At the r2SCAN level, Rh-site Ag at the [11̄0] symmetric tilt Σ3 (112) grain boundary in CsCl-type RhAl (Rh substitutional site, 1.4 Å off the boundary plane, 1 solute/0.87 nm²) (remark: not checked against measurements) shows a segregation energy relative to a substitutional site in bulk RhAl (negative = favorable segregation) of -1.00 eV.